DFT results

At the DFT-r2SCAN level, N replacing O, plus added H, near the interface of an amorphous Al2O3 layer on amorphous InGa3Zn2O8 (6.3 Å from interface 1 on the amorphous InGa3Zn2O8 side) (remark: one site in one model; not checked against measurements) shows a binding energy of H relative to a free H atom (positive if bound), charge state +1 before and after binding of 3.97 eV and a binding energy of H relative to a free H atom (positive if bound), charge state 0 before and after binding of 4.19 eV. According to r2SCAN + T-matrix and Boltzmann transport, C_Zn in sphalerite ZnTe (neutral defects, 1 × 10²⁰ cm⁻³, 300 K, RTA) (remark: this method missed its lab check) has a phonon frequency at 50% cumulative lattice thermal conductivity of 0.93 THz and a phonon MFP at 50% thermal conductivity accumulation of 210 nm.